{"compound": "KNbSe2", "space_group": "P63/mmc", "method": "r²SCAN+rVV10", "density ρ [g/cm^3]": 5.34, "E_compound − E_competing phases [meV atom⁻¹]": 10, "E_coh [eV atom⁻¹]": 4.47}
{"compound": "tetragonal Nb2OsB2", "space_group": "P4/mnc, #128", "method": "DFT-PBE", "density ρ [g/cm^3]": 10.97, "E_compound − E_competing phases [meV atom⁻¹]": 21, "E_coh [eV atom⁻¹]": 7.60, "electronic density of states at the Fermi level N(E_F) [per eV per atom]": 0.50}